Crystal	Symmetry	System	Functional	Average distance between the defect S and its 3 neighbouring Si atoms in a supercell of 64 lattice sites sampled at a single k-point [angstrom]
diamond cubic Si	Fd-3m	S–Bi defect pair (S_Si–Bi_Si), charge +1, C3v symmetry	HSE06 at r2SCAN's lattice	2.297